clean 2×1-reconstructed Si(001) surface, band of the twist of SiH2 bonded to two Si (mixed with the motion of the slab's own bonds; one mode per cell) at the reacting site after the step SiH2(g) → SiH2* (at the two atoms of one dimer (bare Si and bare Si)), simulation cell of 2.4 nm²; rev-vdW-DF2 (remark: the product may have lower forms); harmonic wavenumber 534 cm-1
(101)-oriented alpha-cristobalite SiO2 with 4.9 Q3 Si-OH surface sites per nm², band of the antisymmetric Si-O stretch of O bonded to two Si (one mode per cell) at the reacting site after the step O-SiH3* + H2O → O-SiH2(OH)* + H2 (earlier: SiH3(NiPr2) binds at O-H and loses NiPr2 as HNiPr2), simulation cell of 1.6 nm²; DFT-PBEsol (remark: such values missed their lab check in r2SCAN+rVV10; the product may have lower forms); harmonic wavenumber 1146 cm-1
monoclinic HfO2, complex formed by a nitrogen interstitial defect and a hydrogen interstitial defect, charge +2, C1 symmetry, local vibrational mode: the highest of 4, mainly a stretch of N-H; RPBE at r2SCAN's lattice (remark: the structure may be metastable in r2SCAN); harmonic wavenumber 3165 cm-1
Ru(0001), with a quarter layer of O in hcp hollows (2×2), band of the symmetric Ru-O stretch of O bonded to three Ru (mixed with the motion of the slab's own bonds; 4 modes per cell), simulation cell of 1.0 nm²; rev-vdW-DF2 (remark: such values missed their lab check in r2SCAN+rVV10); harmonic wavenumber (intensity-weighted mean) 522 cm-1